Computed values

BaAl2S4 (space group I422) was studied in DFT-PBEsol, where its polycrystalline shear modulus in the Voigt-Reuss-Hill approximation equals 21.01 GPa, its Hill-averaged Young's modulus equals 52.83 GPa, its single-crystal elastic constant C11 equals 58.80 GPa, its single-crystal elastic constant C12 equals 18.77 GPa and its single-crystal elastic constant C13 equals 18.87 GPa.
Ti6As (space group P-31m) was studied in hybrid DFT (HSE06), where its N(E) within ~0.2 eV of E_F equals 0.368 states/eV per atom, its polycrystalline shear modulus in the Voigt-Reuss-Hill approximation equals 62.79 GPa, its Hill-averaged Young's modulus equals 158.1 GPa, its single-crystal elastic constant C11 equals 221.1 GPa, its single-crystal elastic constant C12 equals 65.13 GPa and its single-crystal elastic constant C13 equals 64.62 GPa.
Within DFT-PBEsol, Cu2CaSi2N (space group I4/mmm, tetragonal) (remark: without LO-TO splitting) is found to have a highest phonon wavenumber at q = 0 (without LO–TO splitting) of 987 1/cm.
CaCu2In (space group P4/mmm) was studied in vdW-DF-cx, where its θ_D from the mean sound velocity equals 274.4 K.
InHgCsI6 (space group P312, trigonal) was studied in PET-MAD-S 1.6 (machine-learned potential), where its lowest ω_opt(Γ) (< 0 if imaginary) equals 19.39 1/cm.
Within DFT-PBEsol, MgZn6S6Se (space group R3m, rhombohedral) is found to have a m_e* of 0.16 mₑ.
Within DFT-PBEsol, ScSr2SbO6 (space group I4/m, tetragonal) (biaxially strained by -0.8% in the (110) plane) is found to have a volume of 12.8 A^3/atom.
TaNbIr4Al6 (space group I4/mmm) was studied in r²SCAN+rVV10, where its calculated E_gap equals 0.00 eV.
Bi3AsSe6 (space group R3m, rhombohedral) (biaxially strained by +2% in the (0001) plane) was studied in r²SCAN+D4, where its calculated direct gap E_g,dir equals 0.229 eV.
ordered CuGaSe0.5Te1.5 (space group C2, monoclinic) was studied in revPBE0+SOC, where its volume equals 26.7 A^3/atom.
Within PET-OMat-S (machine-learned potential), ZnPdF4 (space group I-4, tetragonal) is found to have a single-crystal elastic constant C44 of 5.49 GPa, an isotropic Poisson ratio (VRH) of 0.325, an isotropic aggregate V_P of 2.170 km/s, a shear sound speed (polycrystalline) of 1.104 km/s and a θ_D from the mean sound velocity of 144.1 K.
Within hybrid DFT (HSE06), AlCdCrF6 (space group P312, trigonal) is found to have a net magnetization of 0.33 μ_B/atom.
InAl4Sb5 (space group Cm) was studied in hybrid DFT (HSE06), where its calculated E_gap equals 1.66 eV.
ordered GeS1.5Se0.5 (space group Pm, monoclinic) (biaxially strained by +2% in the (100) plane) was studied in rVV10, where its total energy per atom referenced to zero strain equals 7.517 meV atom⁻¹ and its half-trace of the in-plane stress tensor (compression negative) equals 2.725 GPa.
YLa3O (space group Pm-3m, cubic) (1.5 GPa) was studied in AM05, where its N(E) within ~0.2 eV of E_F equals 0.821 states/eV per atom.
TaAg2In (space group P2/m) was studied in DFT (r2SCAN), where its lowest ω_opt(Γ) (< 0 if imaginary) equals 10.87 1/cm.
InAl4P3Se3 (space group Pmm2, orthorhombic) was studied in GW (G0W0 from HSE06) (remark: doubtful: the step to a band edge, which was taken from another method's bands, may not hold here), where its calculated E_gap equals 2.28 eV.
Within AFQMC, CuBSSe (space group Cc, monoclinic) is found to have a cohesive energy of 4.183 eV per atom.
Within DFT (r2SCAN), In4GaAs5 (space group I-4) (on the lattice of In4GaP5) is found to have a calculated E_gap of 0.84 eV. In the lab, Ga0.2In0.8As (alloy, F-43m) shows a band gap of 0.51 eV (film, 300 K, direct; epitaxial single crystal on (100) GaAs, n = 1e17-1e18 cm-3, electroreflectance).
Zr2CS (space group R3m, rhombohedral) was studied in DFT-PBEsol, where its formation energy per atom equals -1.48 eV per atom.
ScLaLi2Te4 (space group P2/m, monoclinic) (lattice parameters set to Li2LaYTe4 values) was studied in DFT (r2SCAN) (remark: without LO-TO splitting), where its highest phonon wavenumber at q = 0 (without LO–TO splitting) equals 232 1/cm.
Within vdW-DF-cx, In2Al3N5 (space group R3m) (-1% biaxial strain in the (0001) plane) is found to have a calculated E_gap of 0.90 eV.
Ga2PdPtSr (space group I-4m2, tetragonal) was studied in SOGGA, where its N(E) within ~0.2 eV of E_F equals 0.499 states/eV per atom.
SnLaC (space group P4/nmm, tetragonal) was studied in DFT (LDA), where its volume equals 22.5 A^3/atom.
Within DFT-PBEsol, Ru2VZr (space group P4/mmm, tetragonal) is found to have a N(E) within ~0.2 eV of E_F of 1.258 states/eV per atom, a ⟨v_F⟩ of 2.149 10⁵ m/s, a polycrystalline shear modulus in the Voigt-Reuss-Hill approximation of 57.05 GPa, a Hill-averaged Young's modulus of 157.8 GPa, a single-crystal elastic constant C11 of 361.0 GPa and a single-crystal elastic constant C12 of 117.4 GPa.
ordered Rb0.5Na0.5MgAs (space group P4mm, tetragonal) (lattice parameters set to KNaMg2As2 values) was studied in DFT-PBEsol (remark: doubtful), where its ⟨ε_∞⟩ equals 7.671 and its directionally averaged long-wavelength refractive index equals 2.770.
HgK2Cl4 (space group C2/m, monoclinic) was studied in r²SCAN+D3(BJ)-ATM (remark: doubtful), where its hole effective mass (harmonic mean over directions) equals 1.545 mₑ.
Within MS1, InGaTe2 (space group R-3m) is found to have a N(E) within ~0.2 eV of E_F of 0.410 states/eV per atom and a ⟨v_F⟩ of 9.318 10⁵ m/s.
Be2PN3 (space group Cmc2_1, orthorhombic) was studied in DFT-PBEsol, where its B_0 equals 226 GPa.
Within DFT (r2SCAN), BiLi6Sb (space group P4/mmm, tetragonal) ((1+1) SL) is found to have a m_e* of 0.34 mₑ.
Within PBE0, ordered Al2Se0.5S2.5 (space group P1, triclinic) is found to have a polycrystalline shear modulus in the Voigt-Reuss-Hill approximation of 23.93 GPa, a Hill-averaged Young's modulus of 57.53 GPa, a largest normal-mode wavenumber at the simulation cell's Brillouin-zone center of 509.6 1/cm, a ΔE_mix vs. Cc Al2Se3 and Cc Al2S3 of 1.254 meV atom⁻¹, an isotropic Poisson ratio (VRH) of 0.202 and an isotropic aggregate V_P of 5.026 km/s.
Within DFT-PBEsol, Ga4BAs3Sb2 (space group R3m, rhombohedral) (remark: without LO-TO splitting) is found to have a highest phonon wavenumber at q = 0 (without LO–TO splitting) of 593 1/cm.